When Al2TaC3 [P-3m1] (+2% biaxial strain in the (10-10) plane) is calculated with WC, the N(E) within ~0.2 eV of E_F is 0.291 states/eV per atom. When TiIn3 [I4/mmm] is calculated with HSE06, the N(E) within ~0.2 eV of E_F is 0.364 states/eV per atom, the average electron speed at the Fermi level is 6.259 10⁵ m/s, the Voigt–Reuss–Hill shear modulus is 46.13 GPa, the E_VRH is 116.9 GPa, the elastic stiffness c11 is 138.0 GPa and the elastic stiffness c12 is 81.36 GPa. We ran r²SCAN on NbRuCuAl [F-43m] and found that its N(E) within ~0.2 eV of E_F is 0.884 states/eV per atom, its average electron speed at the Fermi level is 2.675 10⁵ m/s, its Voigt–Reuss–Hill shear modulus is 49.11 GPa, its E_VRH is 136.3 GPa, its elastic stiffness c11 is 230.1 GPa and its elastic stiffness c12 is 187.2 GPa. When Ru3CdAl4 [Pmmm] is calculated with r2SCAN+SOC, the N(E) within ~0.2 eV of E_F is 0.290 states/eV per atom.